Simulation summary

Task: estimate the GGA-PBEsol result for triclinic AlGaSTeSe (P1, no. 1) ((100) in-plane biaxial strain of -1%).
Answer: strong-absorption edge at α = 10 × 10⁴ cm⁻¹ 2.403 eV, optical reflectivity at a wavelength of 589 nm 30.86 %, refractive index at 589 nm 3.495, absorption index k at 589 nm 0.125, refractive index at 193 nm 1.644 and absorption index k at 193 nm 2.339

Q: What does GGA-PBEsol give for monoclinic H4CrO2Cl2 (C2/m, no. 12) (spin spiral with a rotation angle of 120°)?
A: The max. atomic spin moment m_s is 3.600 Bohr magnetons and the total energy with respect to the solution started from parallel spins is -15.22 meV per Cr atom.